4H-silicon carbide, vanadium dopant on a carbon site, 4H polytype, quasi-cubic (k) C site, charge +3, V relaxed off the site, like an interstitial beside a vacancy, no free-carrier scattering, 1e20 defects/cm³, averaged over directions by PBEsol (partly with r2SCAN force constants) + T-matrix and Boltzmann transport (remark: the same calculation in r2SCAN missed its lab check on dopants that give free carriers; the defect's scattering is probably a little low; from a small supercell, whose images affect the defect strongly) → lattice thermal conductivity κ_L at 200 K 211 W/(m·K), lattice thermal conductivity κ_L at 400 K 98.0 W/(m·K), lattice thermal conductivity κ_L at 600 K 69.8 W/(m·K)